DFT results

With r2SCAN+rVV10, we obtain for In$_{2}$BaTe$_{2}$Se$_{2}$ [Cccm] a percent change of axes for 1 percent of volume (a) of 0.19, a percent change of axes for 1 percent of volume (b) of 0.42 and a percent change of axes for 1 percent of volume (c) of 0.39.

Calculations on BaMg2 [P63/mmc] with DFT-r2SCAN yield a percent change of axes for 1 percent of volume (a) of 0.35 and a percent change of axes for 1 percent of volume (c) of 0.29.

Calculations on CuInTe2 [I-42d] with r2SCAN+rVV10 yield a percent change of axes for 1 percent of volume (a) of 0.33 and a percent change of axes for 1 percent of volume (c) of 0.34.

With DFT-r2SCAN, we obtain for chromium nitride [Cmcm] a percent change of axes for 1 percent of volume (a) of 0.40, a percent change of axes for 1 percent of volume (b) of 0.38 and a percent change of axes for 1 percent of volume (c) of 0.22.

With r2SCAN+U, we obtain for huntite-type cerium scandium borate a percent change of axes for 1 percent of volume (a) of 0.20 and a percent change of axes for 1 percent of volume (c) of 0.61.

With r2SCAN+U, we obtain for FeK$_{2}$P$_{2}$O$_{7}$ [P$\bar{4}$2$_{1}$m] a percent change of axes for 1 percent of volume (a) of 0.20 and a percent change of axes for 1 percent of volume (c) of 0.61.

With DFT-r2SCAN, we obtain for ε-indium(III) sulfide a percent change of axes for 1 percent of volume (a) of 0.29 and a percent change of axes for 1 percent of volume (c) of 0.41.